When the (001) surface of Cr3Co [Cmcm] (8.0 Å film) is calculated with optB88-vdW (remark: doubtful), the net magnetization is 0.5 μ_B/atom.